First-principles data

At the HSE06 hybrid DFT level, a defect pair of a B atom occupying an Al lattice site and an O atom occupying a N lattice site in AlN (aluminum nitride) (charge 0, spin 1/2, about Cs symmetry, nucleus: N with 1 B at 1.59 Å and 3 Al at 1.92 Å, 1.59 Å from the atom with the most spin, mean of 2 alike) shows a net p spin on the atom (in its PAW sphere) of 0.018 electrons.
At the HSE06 hybrid DFT level, a defect pair of a C atom occupying an O lattice site and a La atom occupying an Al lattice site in alpha-alumina (R3̄c) (charge +1, spin 1/2, about C1 symmetry, nucleus: O with 1 C at 1.45 Å and 2 Al at 1.86 to 1.98 Å, 1.45 Å from the atom with the most spin) (remark: this charge is never the stable one) shows a net p spin on the atom (in its PAW sphere) of 0.044 electrons.
According to HSE06 hybrid DFT, a defect pair of a Cl atom occupying an O lattice site and a N atom occupying an O lattice site in monoclinic zirconia (charge +3, spin 1/2, on the O site with 3 Zr at a mean 2.09 Å and the O site with 3 Zr at a mean 2.09 Å, about C1 symmetry, nucleus: O with 3 Zr at 2.07 to 2.14 Å, 2.7 Å from the atom with the most spin) has a net p spin on the atom (in its PAW sphere) of 0.024 electrons.
According to HSE06 hybrid DFT, a defect pair of a Sc atom occupying a Hf lattice site and a Sc atom occupying a Hf lattice site in m-hafnium oxide (charge -1, spin 1/2, about C1 symmetry, nucleus: O with 2 Hf at 2.02 to 2.11 Å and 1 Sc at 2.06 Å, 2.77 Å from the atom with the most spin) (remark: this charge is never the stable one) has a net p spin on the atom (in its PAW sphere) of 0.025 electrons.